Calculated properties

1. LaSm3N4 (Pm-3m): r2SCAN+SOC (remark: doubtful: it includes the strain energy of another functional's geometry) energy of mixing from SmN and LaN in the Fm-3m structure -36.24 meV/atom